According to r2SCAN+rVV10, Ba2Pt3AuSb4 [P-4m2] has a density ρ of 10.5 g cm⁻³.
According to r2SCAN meta-GGA, SrNi3Au2 intermetallic [P6/mmm, No. 191] has a density ρ of 10.7 g cm⁻³.
At the r2SCAN meta-GGA level, SrCaZrTiO6 [F-43m, No. 216] shows a density ρ of 4.70 g cm⁻³.
According to r2SCAN meta-GGA, Ca3Au7Si4 [Imm2] has a density ρ of 10.1 g cm⁻³.